Calculated properties

harmonic transition-state theory on rev-vdW-DF2 run on reaction Cu(P(CH3)3)(acac)* → Cu(P(CH3)3)* + acac* on Al-terminated θ-CuAl2(001) precovered with 21.9 Cu per nm², 1.83 nm² cell, acac: acetylacetonate (remark: this method missed its lab check on clean surfaces' barriers; the saddle has no imaginary mode on a rigid slab; the surface itself rearranges; counts from the reactant's rearranged layer; the layer is metastable; may be too fast, as any rise to the separated fragments isn't counted) finished: log10 of the reaction probability per collision from the gas (300 °C) = 0.0
rev-vdW-DF2 run on reaction IrCp(CO)2* → IrCp(CO)* + CO* on Ir(111) precovered with 1.2 (Cp) per nm², simulation cell of 1.61 nm² in the surface plane (remark: this method missed its lab check on clean surfaces' barriers; it binds differently on the clean surface) finished: energy of the transition state less that on the clean surface, both relative to the gas = 0.29 eV
r2SCAN molecular dynamics run on aluminum fluoride (AlF3), Al primary knock-on atom (PKA), α-AlF3, 6 F neighbours, 176-atom supercell at 0 K, PKA direction [1 -0.81 -0.19 0.09], 38° from the closest bond direction, impact parameter 1.0 Å with the F atom 3.4 Å ahead, single trajectory at E_PKA = 42.8 eV finished: time of the highest potential energy = 46.9 fs, distance of the struck atom from its site (at the highest potential energy) = 3.20 Å, closest Al-Al approach in the cell = 2.28 Å, closest Al-F approach in the cell = 1.27 Å, closest F-F approach in the cell = 1.70 Å
DFT-HSE06 run on zircon-type ZrSiO4, H(i)-F(O) complex, charge -1, spin 1/2, about C1 symmetry, nucleus: O with 1 Si at 1.61 Å and 2 Zr at 2.19 Å, 2.19 Å from the atom with the most spin, the lower in isotropic coupling's size of 2 such finished: isotropic ¹⁷O hyperfine coupling a = 1.90 MHz, axial ¹⁷O hyperfine coupling b (A∥ = a + 2b) = -1.88 MHz, net spin on the atom (in its Voronoi cell) = 0.037 electrons, net p spin on the atom (in its PAW sphere) = 0.002 electrons